DFT results

Within HSE06, Al on Si's site in α-quartz SiO2 [P3221] (with the pure elements as reservoirs) (remark: a lower state may be missing; not checked against measurements) is found to have a ΔH_f (E_F = E_VBM + E_g/2) of 0.75 eV, an equilibrium charge state for a mid-gap Fermi level of -1 e, an E_form at the VBM (q = +1) of 3.12 eV, an E_form at the VBM (q = 0) of 3.32 eV and an E_form at the VBM (q = -1) of 4.65 eV.